formula	space group	system	functional	calculated band gap [eV]
Si₂AsN₃	P2₁	-	GW (G0W0 from r2SCAN)	2.95
In₃Bi₃S₂Se₂Te₅	Cm	-	r2SCAN+D3(BJ)	0.40
SrMg3Cu2	P6/mmm	on the lattice of SrMg3Ag2	HSE06	0.00
Pb₄CoCuAg₂N₂	I4/mmm	-	BEEF-vdW	0.00
K₂GaBiO₄	P2/m	-	PBEsol	1.35
GaAlB₂N₄	Cm	-2.4% biaxial strain parallel to (100)	HSE06	5.18
Pb₂SnSSe₂	Imm2	-	PBEsol	0.00
Hf₂OSe	R3m	-	TM	0.00